DFT results

- zinc aluminate (ZnAl2O4) (space group Cmcm, No. 63): DFT-PBEsol enthalpy of formation -2.53 eV atom⁻¹ [observed: ZnAl2O4 (gahnite, Fd-3m): formation enthalpy -493.6 kcal/mol (298 K)]
- MgAt2 (space group P4_2/nmc, No. 137): PBEsol+D3(BJ)+SOC computed bandgap energy 1.44 eV
- Pd2CoNi (space group C2/m): SevenNet-l3i5 (machine-learned potential) bulk elastic modulus 171 GPa
- TlInRuH6 (space group P312): DFT-r2SCAN bulk elastic modulus 45 GPa